| Formula | Symmetry | Case | Theory | Theoretical direct gap E<sub>g</sub>^dir [eV] | Density [g/cm³] |
|---|---|---|---|---|---|
| Mg3BeGa4Mo3O16 | P63mc | no spin | HSE | 3.15 | 5.39 |